Simulation summary

gaseous BCl3(PH3) (name: trichloro(phosphine)boron) was studied in CCSD(T)//ωB97X-D3(BJ) (remark: not checked against measurements; DFT may falsely share the charge between the ion's pieces), where its adiabatic ionisation energy (cation relaxes to weakly associated fragments) equals 9.55 eV.
gaseous Co(CO)2(NO)(CNMe) (name: dicarbonyl(methyl isocyanide)(nitrosyl)cobalt) was studied in PBE0-D3(BJ)//ωB97X-D3(BJ) (remark: not checked against measurements), where its IE_ad equals 7.04 eV, its adiabatic EA equals 0.64 eV and its vertical detachment energy of the anion equals 1.35 eV.
gaseous SiOF (name: fluorooxosilicon) was studied in CCSD(T)//ωB97X-D3(BJ), where its IE_ad equals 10.01 eV.
gaseous Ir(NMe2)2 (name: bis(dimethylamido)iridium) was studied in r2SCAN-D4//ωB97X-D3(BJ) (remark: not checked against measurements; a ground state's spin is unsure), where its IE_ad equals 6.93 eV.
Within ωB97M-V//ωB97X-D3(BJ), gaseous Hf(OMe)3(CO) (name: carbonyltrimethoxohafnium) (remark: not checked against measurements) is found to have an IE_ad of 5.51 eV.
Within ωB97M-V//ωB97X-D3(BJ), gaseous SiH2I (name: iodosilyl radical) is found to have an IE_ad of 7.57 eV.
gaseous SnCl3(OiPr) (name: trichloro(isopropoxo)tin) was studied in r2SCAN-D4//ωB97X-D3(BJ) (remark: not checked against measurements; the ion is at best metastable), where its IE_ad equals 9.38 eV.
gaseous N2F4 (name: tetrafluorohydrazine) was studied in r2SCAN-D4//ωB97X-D3(BJ), where its IE_ad equals 10.84 eV.
Within B2GP-PLYP-D3(BJ)//ωB97X-D3(BJ), gaseous Cu(acac)2 (name: bis(acetylacetonato)copper) (remark: not checked against measurements; a ground state's spin is unsure) is found to have an IE_ad of 7.93 eV.
gaseous ReO (name: rhenium monoxide) was studied in r2SCAN-D4//ωB97X-D3(BJ) (remark: not checked against measurements; a ground state's spin is unsure; lacks the spin-orbit correction), where its IE_ad equals 8.22 eV, its vertical electron affinity (VEA) equals 1.51 eV and its adiabatic EA equals 1.62 eV.
Within PBE0-D3(BJ)//ωB97X-D3(BJ), gaseous SiClBrI (name: bromochloroiodosilyl radical) is found to have an IE_ad of 7.61 eV.
Within ωB97M-V//ωB97X-D3(BJ), gaseous CH3CCH2 (remark: not checked against measurements) is found to have an IE_ad of 7.34 eV.